DFT results

[r²SCAN with HSE06 band edges] HfSi2 on Si(001), with segregated Te (remark: this method failed a lab check: a barrier's change on adding atoms): electron barrier = 0.242 eV, hole barrier = 0.877 eV